Calculated properties

Compound; Method; Log10 of the contact resistivity in Ω cm²
sample 11 of Si0.5Ge0.5 contacted by amorphous Ti0.50(Si,Ge)0.50 with the Si atom at site 2 of plane 1 (adjacent to 2 Ge and 2 Si) replaced by As; a tunnelling model on r²SCAN (VASP, relaxed); -9.32